DFT results

TiRh2 (Cmmm), (001) biaxial strain, ε = -0.5%
functional: PET-OMAD-S (machine-learned potential)
remark: without LO-TO splitting
highest optical phonon frequency at Γ: 284 1/cm

BeMn4Se2Te3 (Cm)
functional: PBEsol+DMFT
remark: not the ground state
largest paramagnetic-state d-shell local moment at long times: 4.836 μ_B
maximum equal-time d-shell moment: 4.853 μ_B

BaRh3Sn2 (P6/mmm)
functional: HSE
calculated bandgap energy: 0.0 eV

Rb2Li4PSb (Pmm2)
functional: optPBE-vdW
remark: without LO-TO splitting
highest optical phonon frequency at Γ: 446 1/cm

W2Nb (Cmcm), (100) biaxial strain, ε = -2.4%
functional: MS2
electronic density of states near the Fermi level (within about 0.2 eV): 0.414 states/eV per atom

Cd3GeN (Pm-3m)
functional: r²SCAN
remark: without LO-TO splitting
highest optical phonon frequency at Γ: 393 1/cm

MgYAu4 (F-43m)
functional: rVV10
atomic volume: 21 Å3/atom

InAl2BP4 (R3m)
functional: GGA-PBEsol
remark: without LO-TO splitting
highest optical phonon frequency at Γ: 717 1/cm